We ran DFT-PBE on the (110) surface of orthorhombic tridymite (SiO2) in C2221 (13.2 Å film) and found that its valence band maximum below the vacuum level is 6.5 eV. As measured, SiO2 (amorphous) has an ionisation energy of 9.4 eV.
When the (100) facet of InCu3O2 in P2 (slab thickness = 4.6 Å) is calculated with PBE+U, the valence band maximum below the vacuum level is 4.6 eV.
When the (11-20) facet of Cd4HgS5 in R3m (slab thickness = 8.3 Å) is calculated with PBEsol+D3(BJ), the valence band maximum below the vacuum level is 5.8 eV.
We ran MS2 on a Si-for-Sc substitution (Si_{Sc}) in a sheet of ScTeCl (biaxial strain ε∥ = +1%, Si doping level 14.3%) (remark: doubtful) and found that its valence band maximum below the vacuum level is 5.0 eV.